orthorhombic Al2MoTi2 (No. 38)
functional: r2SCAN+rVV10
heat of formation: -0.3 eV per atom

orthorhombic CaTlCsBrI3 (No. 44)
functional: DFT-LDA
heat of formation: -1.6 eV per atom

Ti2Ru (P-3m1)
functional: r2SCAN meta-GGA
heat of formation: -0.5 eV per atom

Ba3Sr3S2Se4 (Cm)
functional: DFT-LDA
remark: doubtful: it includes the strain energy of another functional's geometry
heat of formation: -2.1 eV per atom

rhombohedral ordered Sn0.375Ge0.375Si0.25 (No. 160)
functional: rSCAN
remark: doubtful: it includes the strain energy of another functional's geometry
heat of formation: 0.2 eV per atom

orthorhombic ordered Sr0.5Ca0.5N6 (No. 22)
functional: SevenNet-l3i5 (machine-learned potential)
heat of formation: -0.2 eV per atom

trigonal CuPd2Mg6 (No. 164)
functional: r2SCAN+SOC
heat of formation: -0.3 eV per atom

LaTi2InC (P4/mmm)
functional: HSE06 hybrid DFT
heat of formation: -0.3 eV per atom